amorphous InGaZnO4 of low density (4.75 g/cm³), Ga atom (bonded to 4 O at 1.81 to 1.89 Å), defect-free, quenched sample 6
functional: LAK on r²SCAN geometries
remark: such values missed their lab check; a learned potential made the glass
nuclear quadrupole coupling constant C_Q of ⁷¹Ga: -17.9 MHz

amorphous SiO2 with 4.1 OH per nm², band of the Si-O stretch of OH bonded to Si (mixed with the motion of the slab's own bonds; 4 modes per cell) at the reacting site before the step O-H* + SiMe2(NMe2)2 → O-SiMe(NMe2)2* + CH4, 1.5 nm² cell
functional: GGA-PBEsol
remark: not checked against measurements; one small patch, and a learned potential made the glass
infrared intensity I⊥ (per cell, field perpendicular to the surface plane): 230 km/mol